| compound | space group | method | result | expt. |
|---|---|---|---|---|
| CaCuIn5 | P4/mmm, #123 | r2SCAN | crystallographic density Dx 6.81 g/cm^3; energy relative to competing phases 34 meV atom⁻¹; E_coh per atom 2.82 eV atom⁻¹; density of states at the Fermi level 0.38 per eV per atom | - |
| Hf2AlN MAX phase | - | r2SCAN | crystallographic density Dx 10.57 g/cm^3; energy relative to competing phases 34 meV atom⁻¹; E_coh per atom 6.45 eV atom⁻¹; density of states at the Fermi level 0.32 per eV per atom | - |
| Nb11W5 | Pm-3m, #221 | r2SCAN | crystallographic density Dx 11.70 g/cm^3; energy relative to competing phases 18 meV atom⁻¹; E_coh per atom 6.93 eV atom⁻¹; density of states at the Fermi level 1.00 per eV per atom | - |
| Na3Ba2Cu2 | Cmmm | rev-vdW-DF2 | crystallographic density Dx 3.24 g/cm^3; energy relative to competing phases 12 meV atom⁻¹; density of states at the Fermi level 0.62 per eV per atom | - |
| UMn | Fd-3m, #227 | PBEsol | crystallographic density Dx 16.12 g/cm^3; energy relative to competing phases 18 meV atom⁻¹; density of states at the Fermi level 1.15 per eV per atom | - |
| V2SiO5 | P-1, #2 | r2SCAN | crystallographic density Dx 4.21 g/cm^3; energy relative to competing phases 19 meV atom⁻¹; E_coh per atom 6.30 eV atom⁻¹ | - |
| NbIrSi | Pnma | r2SCAN | crystallographic density Dx 11.72 g/cm^3; energy relative to competing phases -209 meV atom⁻¹; E_coh per atom 7.01 eV atom⁻¹; density of states at the Fermi level 0.19 per eV per atom | - |
| cristobalite-type boron arsenate | I-4, #82 | r2SCAN | crystallographic density Dx 3.63 g/cm^3; E_coh per atom 5.23 eV atom⁻¹ | density 3.64 g/cm³ (tetragonal, 298 K) |
| trichromium dicarbide | Pnma, #62 | r2SCAN | crystallographic density Dx 6.71 g/cm^3; energy relative to competing phases -4 meV atom⁻¹; E_coh per atom 5.14 eV atom⁻¹; density of states at the Fermi level 0.47 per eV per atom | density 6.68 g/cm³ (orthorhombic, theoretical density), cohesive energy 5.67 eV per atom (orthorhombic, atomization energy from thermochemical data at 298 K) |
| Ni5Zn2Ge | I4/mmm, #139 | r2SCAN | crystallographic density Dx 9.11 g/cm^3; energy relative to competing phases 35 meV atom⁻¹; E_coh per atom 3.97 eV atom⁻¹; density of states at the Fermi level 0.53 per eV per atom | - |
| TlSn2Te3 | P-3m1, #164 | r2SCAN+rVV10 | crystallographic density Dx 7.10 g/cm^3; energy relative to competing phases 6 meV atom⁻¹; E_coh per atom 3.10 eV atom⁻¹; density of states at the Fermi level 0.50 per eV per atom | - |
| Ba4In2Te2Se5 | P4/mbm | r2SCAN | crystallographic density Dx 5.50 g/cm^3; energy relative to competing phases 0 meV atom⁻¹; E_coh per atom 4.03 eV atom⁻¹ | - |
| CsGaS3 | P2_1/c, #14 | r2SCAN | crystallographic density Dx 3.33 g/cm^3; energy relative to competing phases 7 meV atom⁻¹; E_coh per atom 3.46 eV atom⁻¹ | - |
| PbSnTeSe | R3m, #160 | r2SCAN+rVV10 | crystallographic density Dx 7.29 g/cm^3; energy relative to competing phases 26 meV atom⁻¹; E_coh per atom 3.40 eV atom⁻¹ | - |
| LiNi3O4 | C2/m, #12 | r2SCAN+U | crystallographic density Dx 5.81 g/cm^3; energy relative to competing phases 7 meV atom⁻¹ | - |
| CaMnFeSi2 | I-4m2 | r2SCAN | crystallographic density Dx 4.20 g/cm^3; energy relative to competing phases 61 meV atom⁻¹; E_coh per atom 4.26 eV atom⁻¹; density of states at the Fermi level 0.44 per eV per atom | - |
| Mg2Ni2Ga | C2/c, #15 | r2SCAN | crystallographic density Dx 5.21 g/cm^3; energy relative to competing phases 52 meV atom⁻¹; E_coh per atom 3.38 eV atom⁻¹; density of states at the Fermi level 0.33 per eV per atom | - |
| In4SbSe3 | I4/mmm | r2SCAN+rVV10 | crystallographic density Dx 6.69 g/cm^3; energy relative to competing phases 63 meV atom⁻¹; E_coh per atom 3.16 eV atom⁻¹; density of states at the Fermi level 0.34 per eV per atom | - |
| SrV2O6 | Pnma | r2SCAN+U | crystallographic density Dx 4.22 g/cm^3; energy relative to competing phases -5 meV atom⁻¹ | - |
| Ni3Au4 | I4/mmm | r2SCAN | crystallographic density Dx 15.74 g/cm^3; energy relative to competing phases 87 meV atom⁻¹; E_coh per atom 3.86 eV atom⁻¹; density of states at the Fermi level 0.73 per eV per atom | - |
| Cr8O21 | P1 | r2SCAN | crystallographic density Dx 3.09 g/cm^3; energy relative to competing phases 24 meV atom⁻¹; E_coh per atom 4.84 eV atom⁻¹ | - |
| CaAuCd | Pnma, #62 | r2SCAN | crystallographic density Dx 8.25 g/cm^3; energy relative to competing phases -37 meV atom⁻¹; E_coh per atom 2.86 eV atom⁻¹; density of states at the Fermi level 0.41 per eV per atom | - |
| Pr3CuN3 | P4/mmm, #123 | r2SCAN+rVV10 | crystallographic density Dx 7.39 g/cm^3; energy relative to competing phases 47 meV atom⁻¹; density of states at the Fermi level 0.32 per eV per atom | - |
| CoAl6 | Cmcm, #63 | OFR2 | crystallographic density Dx 3.58 g/cm^3; density of states at the Fermi level 0.46 per eV per atom | - |
| Rb2MnF5 | P4/mmm, #123 | r2SCAN | crystallographic density Dx 3.51 g/cm^3; energy relative to competing phases -13 meV atom⁻¹ | - |
| CuPtSbS3 | P212121 | r2SCAN | crystallographic density Dx 6.68 g/cm^3; energy relative to competing phases -13 meV atom⁻¹; E_coh per atom 3.93 eV atom⁻¹ | - |
| Na5Pd2Tl5 | R-3m, #166 | r2SCAN | crystallographic density Dx 7.82 g/cm^3; energy relative to competing phases 29 meV atom⁻¹; E_coh per atom 2.19 eV atom⁻¹; density of states at the Fermi level 0.37 per eV per atom | - |
| tetragonal yttrium digermanate | - | r2SCAN | crystallographic density Dx 5.01 g/cm^3; energy relative to competing phases 8 meV atom⁻¹; E_coh per atom 6.11 eV atom⁻¹ | - |
| Sr2AsCl | R-3m | r2SCAN+rVV10 | crystallographic density Dx 3.87 g/cm^3; energy relative to competing phases 24 meV atom⁻¹; E_coh per atom 4.06 eV atom⁻¹ | - |
| SmPtGa | Pnma | r2SCAN | crystallographic density Dx 11.40 g/cm^3; energy relative to competing phases -58 meV atom⁻¹; density of states at the Fermi level 0.53 per eV per atom | - |
| TiFe | Pm-3m | r2SCAN | crystallographic density Dx 6.79 g/cm^3; energy relative to competing phases -49 meV atom⁻¹; E_coh per atom 4.90 eV atom⁻¹; density of states at the Fermi level 0.19 per eV per atom | density 6.5 g/cm³ (298 K, as-cast) |
| chalcopyrite silver aluminum diselenide | - | r2SCAN+rVV10 | crystallographic density Dx 5.01 g/cm^3; energy relative to competing phases -39 meV atom⁻¹; E_coh per atom 3.79 eV atom⁻¹ | density 5.07 g/cm³ (chalcopyrite, X-ray) |